First-principles data

| Formula | Space group | System | Method | Remark | Result |
|---|---|---|---|---|---|
| ScHf3CN3 | #221 | - | PBEsol | - | logarithmic average phonon frequency ω_log 36.2 meV; London penetration depth λL in the clean limit 37 nm; ξ_clean 1342 nm; electron–phonon coupling constant times mean square phonon energy 956 meV² |
| Ca2Au3Bi | #25 | - | r2SCAN | - | net spin moment 0.00 μB/atom |
| Cs2HgO2 | I4/mmm | - | r²SCAN, of the electrons alone, at long wavelengths | - | refractive index n 1.760; birefringence 0.233 |
| InSbSe3 | #160 | - | r2SCAN | - | cell volume per atom 27.4 Å³/atom |
| In3NbS2 | #187 | - | rev-vdW-DF2 | - | net spin moment 0.00 μB/atom |
| Ba2B3S6Cl | #155 | - | HSE06 | without LO-TO splitting | highest optical phonon frequency at Γ 956 cm^-1 |
| LiCoAs | #216 | - | r2SCAN | - | density 4.99 g/cm^3; energy relative to the most stable decomposition products 161 meV/atom; cohesive energy per atom 3.36 eV per atom |
| MgAuAl | Pnma | - | PBE | - | cell volume per atom 18.4 Å³/atom |
| KLiZn2As2 | #187 | - | r2SCAN | - | formation energy -0.51 eV per atom |
| BaGa2Cl4 | #123 | - | the Wannier-Mott model (on r²SCAN's masses and permittivity) | - | exciton Bohr radius (Wannier-Mott model) 10.8 angstrom; exciton binding energy in the hydrogenic Wannier model 0.168 eV |
| YCuTe2 | #186 | temperature: 300, doping: 20 | a relaxation time of 10 fs in r²SCAN with spin-orbit coupling | - | doping-optimized n-type power factor at room temperature for a 10 fs scattering time 20.0 μW/(cm K²); p-type power factor maximised over carrier concentration at room temperature for a 10 fs scattering time 4.3 μW/(cm K²) |
| TlLaCd3Se5 | #156 | - | r²SCAN+rVV10, averaged at 300 K | - | average effective mass of holes 0.97 m0 |
| Cu2TeSe | #115 | - | r2SCAN | - | density 6.20 g/cm^3; energy relative to the most stable decomposition products 9 meV/atom; cohesive energy per atom 3.28 eV per atom; total density of states (TDOS) at EF 0.68 per eV per atom |
| B2AsS | #164 | - | r²SCAN+rVV10 | - | splitting between the top two valence bands at the VBM 0.00 eV; minimum CB to CB+1 separation ΔE_min around the CBM 0.07 eV; minimum splitting between the top two valence bands near the VBM 0.00 eV |
| YbYIr4 | #216 | - | r2SCAN | - | cell volume per atom 17.7 Å³/atom |
| CuInSi2SbAs3 | #1 | - | HSE06 | - | calculated smallest direct band-gap energy Eg,dir 1.02 eV |
| TlPaO4 | #115 | - | PBEsol | without LO-TO splitting | highest optical phonon frequency at Γ 548 cm^-1 |
| LaZnSbO | #129 | - | GW (G0W0@r²SCAN) | - | calculated bandgap 0.79 eV |
| holmium monohydride | #131 | - | r2SCAN | - | density 8.30 g/cm^3; total density of states (TDOS) at EF 0.56 per eV per atom |
| ScRuB2 | #62 | wavelength: 633, thickness: 10 | r²SCAN, for the best-conducting or the mean polarisation | above a zero of ε1 at 0.27 eV that is too damped to count | lowest plasmon energy (best-conducting or mean polarization) 21.52 eV |
| Li3B2 | #166 | - | r²SCAN+rVV10 | - | density 1.06 g/cm^3; energy relative to the most stable decomposition products 62 meV/atom; cohesive energy per atom 3.62 eV per atom; total density of states (TDOS) at EF 0.23 per eV per atom |
| Pd2B | #164 | wavelength: 633, thickness: 10 | PBEsol, for the best-conducting or the mean polarisation | - | lowest plasmon energy (best-conducting or mean polarization) 10.35 eV |
| HoCuAsF | #129 | - | r2SCAN | - | density 8.78 g/cm^3; energy relative to the most stable decomposition products 49 meV/atom; total density of states (TDOS) at EF 0.01 per eV per atom |
| ThPt2B2C | #139 | - | PBEsol | - | logarithmic average phonon frequency ω_log 19.5 meV; London penetration depth λL in the clean limit 55 nm; ξ_clean 42 nm; Fermi-surface variation of the superconducting energy gap Δ 72 %; electron–phonon coupling constant times mean square phonon energy 1089 meV² |